Simulation summary

Within r2SCAN+rVV10 shifted to the HSE06 gap, C₄H₅N₅O₄ (space group Pc) is found to have a n(0) of 1.96, an ion-clamped dielectric constant of 3.83, a refractive index at 589 nm of 2.22, an optical birefringence (λ → ∞) of 0.757, a birefringence at 589 nm of 1.238 and a lowest photon energy with direct absorption coefficient α_dir ≥ 1 μm⁻¹ of 2.47 eV.

Within r2SCAN shifted to the HSE06 gap, AmO₉S₂ (space group P1̄) is found to have a n(0) of 1.77, an ion-clamped dielectric constant of 3.12, a refractive index at 589 nm of 1.83, an optical birefringence (λ → ∞) of 0.182, a birefringence at 589 nm of 0.161 and a reciprocal dispersive power of 10.

Within r2SCAN+rVV10 shifted to the HSE06 gap, SrY2S4 (space group Cmcm) is found to have a n(0) of 2.33, an ion-clamped dielectric constant of 5.44, a refractive index at 589 nm of 2.46, an optical birefringence (λ → ∞) of 0.028, a birefringence at 589 nm of 0.044 and a lowest photon energy with direct absorption coefficient α_dir ≥ 1 μm⁻¹ of 2.88 eV.

C₆H₆AgLiN₄ (space group P2₁/c) was studied in r2SCAN+rVV10 shifted to the HSE06 gap, where its n(0) equals 1.64, its ion-clamped dielectric constant equals 2.70, its refractive index at 589 nm equals 1.67, its optical birefringence (λ → ∞) equals 0.072, its birefringence at 589 nm equals 0.071 and its reciprocal dispersive power equals 34.

KMo₂O₈Rb₃ (space group P3̄m1) was studied in r2SCAN shifted to the HSE06 gap, where its n(0) equals 1.73, its ion-clamped dielectric constant equals 3.00, its refractive index at 589 nm equals 1.76, its optical birefringence (λ → ∞) equals 0.035, its birefringence at 589 nm equals 0.038 and its reciprocal dispersive power equals 36.

Within r2SCAN+rVV10 shifted to the HSE06 gap, KIn2PaCl8 (space group P2/m) is found to have a n(0) of 1.92, an ion-clamped dielectric constant of 3.68, a refractive index at 589 nm of 2.27, an optical birefringence (λ → ∞) of 0.157, a birefringence at 589 nm of 0.676 and a lowest photon energy with direct absorption coefficient α_dir ≥ 1 μm⁻¹ of 2.05 eV.

Ca₂CdNpO₆ (space group R3) was studied in r2SCAN shifted to the HSE06 gap, where its n(0) equals 2.00, its ion-clamped dielectric constant equals 4.00, its refractive index at 589 nm equals 2.05, its optical birefringence (λ → ∞) equals 0.019, its birefringence at 589 nm equals 0.019 and its reciprocal dispersive power equals 28.

Rb4CaNp3O12 (space group Im-3m) was studied in r2SCAN shifted to the HSE06 gap, where its n(0) equals 2.02, its ion-clamped dielectric constant equals 4.09, its refractive index at 589 nm equals 2.08, its reciprocal dispersive power equals 22, its lowest photon energy with direct absorption coefficient α_dir ≥ 1 μm⁻¹ equals 4.20 eV and its theoretical excess of the optical onset over the energy gap equals 0.62 eV.

Within r2SCAN+rVV10 shifted to the HSE06 gap, Br₆Cs₂NaTm (space group Fm3̄m) (remark: 4f levels left out) is found to have a n(0) of 1.76, an ion-clamped dielectric constant of 3.10, a refractive index at 589 nm of 1.79, a reciprocal dispersive power of 34, a lowest photon energy with direct absorption coefficient α_dir ≥ 1 μm⁻¹ of 5.87 eV and a theoretical excess of the optical onset over the energy gap of 0.19 eV.

Bi₂Pt₄Sb₂Ti₃ (space group I4̄2m) was studied in r2SCAN shifted to the HSE06 gap, where its n(0) equals 4.21, its ion-clamped dielectric constant equals 17.7, its refractive index at 589 nm equals 6.18, its optical birefringence (λ → ∞) equals 0.023, its birefringence at 589 nm equals 0.652 and its lowest photon energy with direct absorption coefficient α_dir ≥ 1 μm⁻¹ equals 1.65 eV.

LiPa₂Rb₃Te₆ (space group C2/m) was studied in r2SCAN+rVV10 shifted to the HSE06 gap, where its n(0) equals 2.27, its ion-clamped dielectric constant equals 5.16, its refractive index at 589 nm equals 2.41, its optical birefringence (λ → ∞) equals 0.125, its birefringence at 589 nm equals 0.169 and its lowest photon energy with direct absorption coefficient α_dir ≥ 1 μm⁻¹ equals 2.48 eV.

C₆H₄O₂NBr (space group P1̄) was studied in r2SCAN+rVV10 shifted to the HSE06 gap, where its n(0) equals 1.90, its ion-clamped dielectric constant equals 3.60, its refractive index at 589 nm equals 1.99, its optical birefringence (λ → ∞) equals 0.643, its birefringence at 589 nm equals 0.794 and its reciprocal dispersive power equals 11.

C₉H₁₀N₄O₄ (space group P1̄) was studied in r2SCAN+rVV10 shifted to the HSE06 gap, where its n(0) equals 1.95, its ion-clamped dielectric constant equals 3.79, its refractive index at 589 nm equals 2.16, its optical birefringence (λ → ∞) equals 0.826, its birefringence at 589 nm equals 1.181 and its lowest photon energy with direct absorption coefficient α_dir ≥ 1 μm⁻¹ equals 2.66 eV.

ITeY (space group Pmmn) was studied in r2SCAN+rVV10 shifted to the HSE06 gap, where its n(0) equals 2.46, its ion-clamped dielectric constant equals 6.07, its refractive index at 589 nm equals 2.73, its optical birefringence (λ → ∞) equals 0.215, its birefringence at 589 nm equals 0.391 and its lowest photon energy with direct absorption coefficient α_dir ≥ 1 μm⁻¹ equals 2.77 eV.

Bi₂F₂OS (space group Pmc2₁) was studied in r2SCAN+rVV10 shifted to the HSE06 gap, where its n(0) equals 2.45, its ion-clamped dielectric constant equals 6.01, its refractive index at 589 nm equals 2.58, its optical birefringence (λ → ∞) equals 0.150, its birefringence at 589 nm equals 0.178 and its reciprocal dispersive power equals 15.

BiClO₃Se (space group Pnma) was studied in r2SCAN shifted to the HSE06 gap+SOC, where its n(0) equals 2.09, its ion-clamped dielectric constant equals 4.38, its refractive index at 589 nm equals 2.17, its optical birefringence (λ → ∞) equals 0.116, its birefringence at 589 nm equals 0.138 and its reciprocal dispersive power equals 19.